Calculated properties

When SnIrF6 (R-3) is calculated with SevenNet-l3i5 (machine-learned potential), the modulus of rigidity (Hill average) is 8.55 GPa, the Hill Young's modulus EH is 21.09 GPa, the elastic stiffness constant C11 is 20.90 GPa, the elastic stiffness constant C12 is 1.58 GPa, the elastic stiffness constant C13 is 14.55 GPa and the elastic stiffness constant C33 is 37.41 GPa.

We ran HSE06 hybrid DFT on TiRu3 (I4/mmm) and found that its modulus of rigidity (Hill average) is 115.7 GPa, its Hill Young's modulus EH is 305.4 GPa, its elastic stiffness constant C11 is 365.8 GPa, its elastic stiffness constant C12 is 275.6 GPa, its elastic stiffness constant C13 is 211.5 GPa and its elastic stiffness constant C33 is 418.2 GPa.

When SrIn2 (P6/mmm) is calculated with PET-OMAD-S (machine-learned potential), the modulus of rigidity (Hill average) is 16.14 GPa, the Hill Young's modulus EH is 40.57 GPa, the elastic stiffness constant C11 is 73.16 GPa, the elastic stiffness constant C12 is 23.49 GPa, the elastic stiffness constant C13 is 26.62 GPa and the elastic stiffness constant C33 is 21.51 GPa.

We ran PET-MAD-S 1.6+D3(BJ) (machine-learned potential) on C7H5AtO2 (P2_1) and found that its modulus of rigidity (Hill average) is 5.64 GPa, its Hill Young's modulus EH is 14.41 GPa and its Poisson's ratio (Voigt–Reuss–Hill average) is 0.277.

We ran GGA-PBEsol on CdHgZn4O6 (P3m1) and found that its modulus of rigidity (Hill average) is 22.84 GPa, its Hill Young's modulus EH is 64.47 GPa, its elastic stiffness constant C11 is 149.6 GPa, its elastic stiffness constant C12 is 94.29 GPa, its elastic stiffness constant C13 is 101.8 GPa and its elastic stiffness constant C33 is 222.4 GPa.

When LaInHgTe3 (Cmcm) is calculated with BEEF-vdW, the modulus of rigidity (Hill average) is 8.18 GPa, the Hill Young's modulus EH is 21.28 GPa, the Poisson's ratio (Voigt–Reuss–Hill average) is 0.301, the longitudinal wave velocity of the polycrystalline aggregate is 2.128 km/s and the polycrystalline transverse sound velocity is 1.135 km/s.

We ran SevenNet-l3i5+D3(BJ) (machine-learned potential) on Sr2LaNbO6 (C2/m) and found that its modulus of rigidity (Hill average) is 47.11 GPa, its Hill Young's modulus EH is 125.5 GPa, its Poisson's ratio (Voigt–Reuss–Hill average) is 0.332, its longitudinal wave velocity of the polycrystalline aggregate is 5.858 km/s, its polycrystalline transverse sound velocity is 2.935 km/s and its Debye characteristic temperature from elastic data is 395.1 K.

When Mn3VRh4 (Im-3m) is calculated with PET-OMat-S (machine-learned potential), the modulus of rigidity (Hill average) is 48.35 GPa, the Hill Young's modulus EH is 130.7 GPa, the elastic stiffness constant C11 is 173.6 GPa, the elastic stiffness constant C12 is 133.1 GPa, the elastic stiffness constant C13 is 133.8 GPa and the elastic stiffness constant C33 is 173.0 GPa.